Simulation summary

crystal & space group & system & theory & remark & formation energy [eV] \\
\hline
magnesium metasilicate & R32 & neutral Mg_Si, 40-atom supercell, elemental reference states & DFT-PBEsol & doubtful: it includes the strain energy of another functional's geometry & 4.32 \\
ZrTa2Nb3N6 & Cm & neutral Vac_N (next to 5 Nb and 1 Zr), 36-atom supercell, elemental reference states & AM05 & doubtful: it includes the strain energy of another functional's geometry & 3.17 \\